Computed values

Q: What does BEEF-vdW give for the point defect Ni_In in zinc-blende InN (3.7% Ni doping) (remark: doubtful: the moment doesn't fit the electron count, so bands are partly filled on this k-mesh)?
A: The computed E_LUMO − E_HOMO is 0.000 eV.

Q: What does optB86b-vdW give for the point defect Pb_Sn (site 2 of 6) in Sn3GeSi2 in #8 (substitution level 1/18)?
A: The computed E_LUMO − E_HOMO is 0.053 eV.

Task: estimate the rVV10 result for Bi3Sb3O3AsS5 in Cmm2 (middle pair).
Answer: computed E_LUMO − E_HOMO 0.000 eV

Q: What does HSE give for the point defect Ag_Cd (site 1 of 3) in Cd3Zn2S4Te in #5 (substitution level 1/9)?
A: The computed E_LUMO − E_HOMO is 0.000 eV.

Task: estimate the SOGGA11 result for Ga7P6Sb in R3m.
Answer: computed E_LUMO − E_HOMO 0.000 eV

Task: estimate the r2SCAN+D3(BJ)-ATM result for the point defect Sb_Zn in Sr2ZnO2I2 in #12 (substitution level 1/6).
Answer: computed E_LUMO − E_HOMO 0.763 eV

Task: estimate the DFT-LDA result for the point defect Va_Br (q = 0) in Al2S2ClBr in #8 (36-site supercell).
Answer: computed E_LUMO − E_HOMO 0.865 eV

Q: What does HSE give for Pb substituting for Al (site 3 of 3) in Sc2GaAl3N6 in P4mm (1 in 12)?
A: The computed E_LUMO − E_HOMO is 0.000 eV.

Q: What does HSE give for the point defect Cr_Al in 413 MAX phase Ti4AlN3 (12.5% Cr doping)?
A: The computed E_LUMO − E_HOMO is 0.000 eV and the max. atomic spin moment ms is 3.657 μ_B.

Q: What does GGA-PBEsol give for the point defect Ge_Bi in BaBi2Al2O7 in #155 (substitution level 1/8)?
A: The computed E_LUMO − E_HOMO is 0.903 eV.

Q: What does optB88-vdW give for the point defect Sc_i (q = 0) in Mg2ScSbO6 in #146 (40-site supercell)?
A: The computed E_LUMO − E_HOMO is 0.000 eV.

Task: estimate the r2SCAN+D3(BJ)-ATM result for the point defect Au_Hg (site 1 of 3) in BeHg5Te6 in #8 (substitution level 1/15).
Answer: computed E_LUMO − E_HOMO 0.000 eV

Q: What does SOGGA give for LaNiO6At in #149?
A: The computed E_LUMO − E_HOMO is 0.110 eV.

Task: estimate the r²SCAN result for Zn substituting for Al in Ta3Al2C in P4132 (1 in 8).
Answer: computed E_LUMO − E_HOMO 0.000 eV

Q: What does GGA-PBEsol give for Cr substituting for Ca (10-fold site) in Ca3SiO in Imma (4.17% Cr) (remark: doubtful: the moment doesn't fit the electron count, so bands are partly filled on this k-mesh)?
A: The computed E_LUMO − E_HOMO is 0.000 eV.

Task: estimate the TPSS result for Cd2Hg2SeTe3 in #38.
Answer: computed E_LUMO − E_HOMO 0.031 eV